Simulation summary

Formula, System, Theory, Remark, Result
wurtzite-type AlN with charge-balanced vacancy concentrations of 4.17% on the cation sublattice and 4.17% on the N sublattice, "fully relaxed Al46N46 supercell, single-domain", r2SCAN, -, "piezoelectric constant e33 1.46 C/m²; piezoelectric constant e31 -0.54 C/m²; piezoelectric constant e15 -0.23 C/m²; piezoelectric constant e31,f of a clamped film -0.99 C/m²"
polar orthorhombic (Pca21) Hf0.5Zr0.5O2 with Ti on 6.25% of the cation sites, "(001) film at -3% biaxial strain, one quasi-random Hf15Zr15Ti2O64 cell, single domain, axis 1 the long one and 3 along the polarization as counted from fluorite", r2SCAN, not checked against measurements; functionals disagree widely, piezoelectric constant e33 -0.26 C/m²
polar orthorhombic (Pca21) Hf0.5Zr0.5O2 with Gd on 12.5% of the cation sites and compensating vacancies on 3.12% of the O sites, "Hf14Zr14Gd4O62 SQS (one configuration), (001) film, in-plane strain -2% biaxial, single domain, long axis labelled 1, polarization axis labelled 3 with its sense taken from the fluorite parent", LDA, not checked against measurements, piezoelectric constant e33 -0.47 C/m²; piezoelectric constant e31 1.07 C/m²; piezoelectric constant e32 -1.64 C/m²; piezoelectric constant e15 0.60 C/m²; piezoelectric constant e24 1.10 C/m²
wurtzite Al0.75Sc0.25N doped with 8.33% Ga on the cation sites, "(0001)-oriented film at -3% biaxial strain, single Al32Sc12Ga4N48 special quasirandom structure, monodomain", r2SCAN, not checked against measurements, "piezoelectric constant e33 1.23 C/m²; piezoelectric constant e31 -0.76 C/m²; piezoelectric constant e15 -0.49 C/m²; piezoelectric constant e31,f of a clamped film -1.25 C/m²"
wurtzite AlN doped with 50% Ga on the cation sites, "fully relaxed, single Al24Ga24N48 SQS, single domain", PBEsol, not checked against measurements, "piezoelectric constant e33 1.09 C/m²; piezoelectric constant e31 -0.52 C/m²; piezoelectric constant e15 -0.34 C/m²; piezoelectric constant e31,f of a clamped film -0.81 C/m²"
"polar orthorhombic ZrO2 (No. 29) with Al on 12.5% of cation sites, filling adjacent cation planes perpendicular to the b axis one after another, and compensating vacancies on 3.12% of O sites", "σ = 0, Zr28Al4O62 simulation cell, monodomain, direction 1 = longest axis, direction 3 = +P defined from the fluorite structure", r2SCAN+rVV10, not checked against measurements; the polar phase is strongly distorted, piezoelectric constant e33 -0.72 C/m²; piezoelectric constant e31 1.02 C/m²; piezoelectric constant e32 -0.87 C/m²; piezoelectric constant e15 -0.02 C/m²; piezoelectric constant e24 1.15 C/m²
polar orthorhombic (Pca21) HfO2 with Sn on 25% of the cation sites, "stress-free, one quasi-random Hf24Sn8O64 cell, single domain, axis 1 the long one and 3 along the polarization as counted from fluorite", PBEsol, not checked against measurements, piezoelectric constant e33 -2.56 C/m²; piezoelectric constant e31 -4.12 C/m²; piezoelectric constant e32 -2.15 C/m²; piezoelectric constant e15 -0.66 C/m²; piezoelectric constant e24 0.24 C/m²
"polar o-phase HfO2 (Pca2_1) doped with Sc on 6.25% of cation sites, with 1.56% of the O sites vacant for charge compensation and a further 3.12% vacant uncompensated", "unstressed, one Hf30Sc2O61 special quasi-random structure, single-domain, long axis labelled 1, positive 3 along the polarization relative to the fluorite parent phase", PBEsol, not checked against measurements, piezoelectric constant e33 -1.46 C/m²; piezoelectric constant e31 -1.31 C/m²; piezoelectric constant e32 -1.29 C/m²; piezoelectric constant e15 -0.20 C/m²; piezoelectric constant e24 0.62 C/m²